Simulation summary

MgHfN2 in R-3m was studied in HSE06 hybrid DFT, where its calculated Eg equals 2.18 eV.
CaMgF4 in #15 was studied in GW (G0W0 from r²SCAN), where its calculated Eg equals 11.85 eV.
Within r²SCAN+rVV10, CdGa2GeAs4 in #121 is found to have a calculated Eg of 0.52 eV.
Within HSE06 hybrid DFT, scheelite ZrGeO4 is found to have a calculated Eg of 5.81 eV.
Within HSE06+D3, SmPdH3 in Cmcm (remark: 4f levels left out) is found to have a calculated Eg of 0.00 eV.
Experiment gives ZnS (P63mc) a band gap of 3.83 eV (8H). 8H-ZnS was studied in an optimally tuned hybrid with spin-orbit coupling, where its calculated Eg equals 4.09 eV.
Within HSE06 hybrid DFT, CaBeSi2As4 in #82 is found to have a calculated Eg of 1.54 eV.
Within r²SCAN+rVV10, Sc5Sb2 in #63 is found to have a calculated Eg of 0.00 eV.
ZnSe2 in #113 was studied in DD-r²SCANH with spin-orbit coupling, where its calculated Eg equals 2.35 eV.
ScNb3O9 in #11 was studied in HSE06 hybrid DFT, where its calculated Eg equals 4.93 eV.
BiVO4 in #52 was studied in DD-r²SCANH with spin-orbit coupling, where its calculated Eg equals 3.45 eV.
CaSb in Fm-3m was studied in r2SCAN meta-GGA, where its calculated Eg equals 0.00 eV.